Simulation summary

Q: What does LC-ωPBE-D3(BJ)/SMD//B3LYP-D4 give for the reaction of F⁻(aq) with the low-k SiOCH model cluster Si(OH)3-CH3 that breaks the Si–C bond (no additional explicit H2O molecules, 1 mol/L etchant, associative route) (remark: this method missed its lab check; with so few waters the separated reactants lie too high, so the etchant seems too reactive)?
A: The Gibbs energy change ΔG for forming the prereaction complex from the separated reactants at 25 °C is -31.1 kJ/mol, the ΔG of TS1 for Si-F bond formation at 25 °C with respect to the separate reactants is 1.5 kJ/mol, the G(adduct intermediate) − G(separated reactants) at 25 °C is -15.9 kJ/mol, the Gibbs free energy of TS2 (Si–C bond cleavage with H transfer) relative to the separated reactants at 25 °C is 97.9 kJ/mol and the G_rel of the product complex (25 °C, reference: infinitely separated reactants) is -104.6 kJ/mol.

Q: What does r2SCAN+rVV10 give for the etch reaction CuCl(s) + NH3(g) → CuCl(NH3)(g) of bulk CuCl in F-43m?
A: The ΔE_rxn per atom removed (overall reaction) is 0.57 eV.

Q: What does r2SCAN give for HfSi2 in Cmcm (C49 structure, axes c < a < b, in tension along [001], other stresses relaxed)?
A: The strain perpendicular to both the pulling direction and [100] at 1% axial extension is -0.3 %, the strain perpendicular to both the pulling direction and [100] at 2.5% axial extension is -0.6 %, the strain perpendicular to both the pulling direction and [100] at 5% axial extension is -1.3 %, the strain perpendicular to both the pulling direction and [100] at 7.5% axial extension is -2.2 % and the strain perpendicular to both the pulling direction and [100] at 10% axial extension is -2.8 %.

Q: What does HSE06 on r2SCAN geometries give for an O atom (bonded to 2 Ga and 1 Zn at 1.83 to 1.89 Å) in amorphous oxide of Ga and Zn in the atomic ratio 2:1 (non-defective cell, melt-quench realization 5) (remark: such values missed their lab check; a learned potential made the glass)?
A: The ¹⁷O NMR quadrupolar coupling parameter C_Q is 6.23 MHz.

Q: What does PBEsol on HSE06 geometries give for Y_Hf-Ti_Hf in o-HfO2 in Pca2_1, orthorhombic (charge 0, spin 1/2, about C1 symmetry, nucleus: Ti with 7 O at 1.88 to 2.29 Å, part of the defect, 2.15 Å from the atom with the most spin) (remark: transition-metal guests' couplings missed their lab check; a lower, rearranged state exists; much of the isotropic part may be the PAW potential's error; the electron may be partly the host's own; the orbital term is left out, and may be large)?
A: The ⁴⁷Ti Fermi contact term a_iso is 2.77 MHz.

Task: estimate the DD-PBE0 on HSE06 geometries result for Mn_Ga-Ca_Ga in GaN (charge 0, spin 3/2, about Cs symmetry, nucleus: Ca with 4 N at 2.21 to 2.29 Å, part of the defect, 3.17 Å from the atom with the most spin) (remark: the isotropic part lacks core polarization).
Answer: isotropic ⁴³Ca hyperfine coupling a -0.71 MHz and anisotropic ⁴³Ca hyperfine constant b (A∥ = a + 2b) 0.08 MHz

Q: What does PBEsol give for the fcc Cu Σ5(210)[001] symmetric tilt grain boundary with substitutional Au (one gold atom for every 0.14 nm² of grain boundary, elongated normal to it at 0 K with transverse dimensions constrained, 30-site bicrystal of least width 3.6 Å, boundaries separated by 12 Å, strain based on the clean bicrystal's length, positive values tensile) (remark: not fully relaxed)?
A: The tensile stress at 24.75% strain is 14.6 GPa, the tensile stress at 25.5% strain is 13.9 GPa and the tensile stress at 27% strain is 13.7 GPa.

Task: estimate the HSE06 result for a Ge vacancy near the interface of Al2O3 on Ge(001) (0.6 Å into the Ge from interface 1, the upper (001) face of Ge against Al2O3, at a site bonded to 2 Ge + 2 O, Fermi level at the VBM of Ge, against Ge) (remark: one site in one model; includes a wider rearrangement of the stack; the carrier is trapped on other atoms nearby; its rebonding leaves an atom further out short of a bond; not converged with the cell's size; not checked against measurements).
Answer: formation energy (q = -1) 1.89 eV

Q: What does HSE06 on r2SCAN geometries give for an O atom (bonded to 1 In and 3 Ga; to 3 Ga without the defect; 3.41 Å from the defect) at an O vacancy (charge +2; the missing O was bonded to 2 In and 2 Ga; nearest metals Ga at 1.7 Å, Ga at 2.2 Å, In at 2.5 Å, In at 2.9 Å and Ga at 3.1 Å) in amorphous oxide of In and Ga in the atomic ratio 1:5 (remark: such values missed their lab check; a learned potential made the glass; includes a lasting rearrangement of the glass)?
A: The ¹⁷O NMR quadrupolar coupling parameter C_Q is 3.14 MHz.

Task: estimate the LAK with a full core hole on r2SCAN geometries result for a hydroxyl's O at interstitial H (charge +1) in a-InGaZnO (In:Ga:Zn = 10:1:1) (remark: such values missed their lab check; a learned potential made the glass; some sites aren't minima in HSE06; some sites include a lasting rearrangement of the glass).
Answer: center of gravity of the O K-edge absorption between 528 and 548 eV, averaged over the 7 sites with 2 In and 1 Zn nearest neighbors (1 eV broadening, calibrated against the experimental ZnO peak) 539.23 eV, E_centroid (O K-edge XAS, 528–548 eV, 1 eV broadening, calibrated to expt. ZnO peak, avg. of the 13 sites bonded to 3 In) 539.32 eV, E_onset(defect) − E_onset(defect-free) for the O K edge of the same atom, averaged over 28 sites 2.09 eV, displacement of the oxygen K-edge absorption threshold energy from the same atom's defect-free value, minimum over 28 sites 1.19 eV, shift of the O K-edge absorption threshold with respect to the same atom in the absence of the defect, maximum across 28 sites 2.49 eV and variability (1 SD) of the O K-edge absorption threshold shift across 28 sites 0.36 eV

Q: What does transition-state theory on PBEsol with r2SCAN+rVV10's prefactor give for an isolated Sn adatom at the A-type step (square microfacet) of Ir(111) (remark: the same calculation in r2SCAN+rVV10 missed its lab check on barriers)?
A: The jump rate per path over the step edge to the lower terrace at 25 °C is 8.6e+09 s⁻¹ and the jump rate per path over the step edge to the lower terrace at 100 °C is 2.4e+10 s⁻¹.

Q: What does r2SCAN ΔSCF on r2SCAN+rVV10 geometries give for a C atom (in C6H18N3Zr; bonded to 3 H and N; one of 2 alike) of the adsorbed product of the step N-Zr(NEtMe)3* + NH3 → N-Zr(NH2)(NEtMe)2* + HNEtMe (earlier: Zr(NEtMe)4 binds at N-H and loses NEtMe as HNEtMe) on NH2- and NH-covered beta-phase Si3N4(0001) (6.0 and 6.0 per nm², respectively) (0.67 nm⁻² coverage) (remark: not checked against measurements; the product may have lower forms)?
A: The ΔBE C 1s vs. isolated Zr(NEtMe)4 molecule (C bonded to 3 H and N, 4-atom average) is -1.53 eV, the initial-state part of the C 1s shift (relative to C bonded to 3 H and N in gaseous Zr(NEtMe)4, a mean over 4 such atoms) is -0.92 eV and the final-state (screening) part of the C 1s shift (relative to C bonded to 3 H and N in gaseous Zr(NEtMe)4, a mean over 4 such atoms) is -0.61 eV.

Q: What does RPBE give for the rearranged defect that replaces one Al with Cl in AuAl in P21/m (cell with β = 92°) (remark: not checked against measurements)?
A: The relative formation energy versus Cl substituting for Al, at the 2e Al site whose nearest neighbour is Au at 2.61 Å is -0.15 eV and the relative formation energy versus Cl substituting for Al, at the 2e Al site whose nearest neighbour is Au at 2.59 Å is -0.28 eV.

Task: estimate the r2SCAN result for an O atom (bonded to 1 In and 2 Ga; 2.56 Å from the defect) at an O vacancy with one H 2.9 Å away (charge -1; as H on metal; the missing O was bonded to 1 In and 2 Ga; the metals nearest to the vacant site are Ga at 1.4 Å, Ga at 1.6 Å, In at 2.2 Å, Ga at 2.8 Å and Ga at 3.5 Å) in amorphous In-Ga-Zn oxide (In:Ga:Zn = 2:3:1) (remark: such values missed their lab check; a learned potential made the glass; metals trap two of the electrons, and in HSE06 such forms are almost never as stable as charge +1).
Answer: ¹⁷O NMR quadrupolar coupling parameter C_Q 4.37 MHz and quadrupolar asymmetry parameter ηQ 0.16

Task: estimate the LAK on r2SCAN geometries result for an O atom (bonded to 1 In and 2 Ga; 3.72 Å from the defect) at interstitial H (charge -1; as a hydroxyl; nearest metals Zn at 2.3 Å, In at 2.5 Å, Zn at 2.5 Å, In at 2.7 Å and In at 3.0 Å) in a-InGaZnO (In:Ga:Zn = 3:1:1) (remark: such values missed their lab check; a learned potential made the glass; metals trap two of the electrons, and in HSE06 such forms are almost never as stable as charge +1).
Answer: ¹⁷O NMR quadrupolar coupling parameter C_Q 4.66 MHz

Q: What does r2SCAN + T-matrix and Boltzmann transport give for the point defect As_i in zinc-blende BP (charge state +1, free-carrier scattering neglected, defect concentration 1 × 10²⁰ cm⁻³) (remark: this method missed its lab check on dopants that give free carriers)?
A: The κ_lat at room temperature with defect-induced IFC changes alone (defect mass set to zero) is 136 W m⁻¹ K⁻¹.

Task: estimate the r2SCAN+rVV10 result for the etch step (*Si)(*SiH)2SiF + H2O2(g) → (*SiH)2SiF(OH) + *Si(OH) (H2O2 breaking the Si-Si back bond) on Si(110), with one H on each top Si atom (1.25 nm² cell) (remark: its k-points omit Γ, so the gap may be too wide).
Answer: E_HOMO (slab, before reaction, vs. vacuum) -5.45 eV, energy of the lowest unoccupied state of the initial slab, referenced to vacuum -3.37 eV, vacuum-aligned highest occupied level of the product slab, free of gaseous products -5.24 eV and lowest unoccupied energy level of the slab relative to vacuum after the reaction step and removal of any gaseous product -3.14 eV

Task: estimate the PW6B95-D3(BJ)//ωB97X-D3(BJ) result for the reactant complex of the gas-phase ligand exchange Ti(N(CH3)2)3Cp + Zn(C2H5)2 → Ti(N(CH3)2)2(C2H5)Cp + Zn(N(CH3)2)(C2H5) (singlet spin state) (remark: not checked against measurements).
Answer: enthalpy change from the free reactants at 298 K -39.0 kJ/mol

Task: estimate the r2SCAN on r2SCAN+rVV10 geometries result for the reaction Si-C + HBr → Si-Br + H-C of one molecule with one Si-C bond in Si32C16O48H32 supercell representing OSG (SiCOH) with one CH2 bridge per three oxygen bridges (mean value for 3 representative bonds) (remark: barely checked against measurements; the glass is a bond-switching model; probably about 0.2 eV too low, to judge by coupled cluster on molecules).
Answer: E(TS) − E(free molecule) − E(empty glass) 1.80 eV and activation energy Ea from the lowest-energy pre-reaction state at the bond 1.80 eV

Q: What does RPBE//r2SCAN+rVV10 give for the reaction O(g) → O(surface) on initially bare NiSi(010), in the setting Pnma, whose b is the shortest axis, after adsorbing 21.3 O per nm² (1.13 nm² cell) (remark: not checked against measurements; a rebuilt layer, which a real surface needn't reach; the starting surface has a lower form)?
A: The integral reaction energy at this coverage, averaged from zero coverage is -6.30 eV.

Task: estimate the ωB97X-D3(BJ) result for the transition state of the gas-phase protolysis WH2Cp2 + PH3 → WH2(PH2)Cp + CpH (singlet channel, step 1 out of 2).
Answer: d(W–C) for the bond broken by the reaction 2.22 Å, Mayer bond order of the W–C bond broken in the reaction 1.66, d(H–P) for the bond broken by the reaction 1.82 Å, Mayer bond order of the H–P bond broken in the reaction 0.31, r(W–P) for the bond made in the reaction 2.50 Å and MBO(W–P) for the bond formed during the reaction 0.87

Q: What does rev-vdW-DF2//r2SCAN+rVV10 give for the reaction Si(HCOO)3* + HCOOH(g) → Si(HCOO)4* + H* (on O) at a top Si atom (originally bonded to 4 O) on amorphous SiO2 with a free OH coverage of 1.4 per nm² (in-plane supercell area: 1.45 nm2) (remark: not checked against measurements; a state is an ion pair, not a neutral adsorbed molecule; a state may be metastable; another Si also takes a fifth neighbour, which the equation doesn't show; one patch of a glass that a learned potential made; the site is in a strained three-membered ring; the surface is metastable, as it has a lower form)?
A: The ligand uptake energy (negative = exothermic) is -0.81 eV.

Q: What does r2SCAN+rVV10 give for the reaction O-H* + SiMe(NMe2)3 → O-SiMe(NMe2)2* + HNMe2 (first ligand exchange) on hydroxylated α-Al2O3(0001) slab carrying 15.3 bridging OH groups per square nanometre (computational cell spanning 1.37 nm^2) (remark: not checked against measurements)?
A: The initial-state adsorption energy ΔE_ads (negative if energetically favourable) is -0.84 eV, the net energy change from isolated reactants to isolated products is -0.71 eV, the E_rxn at the preferred site among those considered (non-interacting reactants to non-interacting products) is -0.89 eV, the ΔE_rxn from separated reactants to products still adsorbed on the surface is -1.25 eV and the energy change on desorption of the product molecule (adsorbed → gas) is 0.53 eV.

Q: What does ωB97X-D3(BJ) give for gaseous YCl2(NEt2)⁺ (doublet, cation of: dichloro(diethylamido)yttrium)?
A: The energy of zero-point vibrations is 3.791 eV.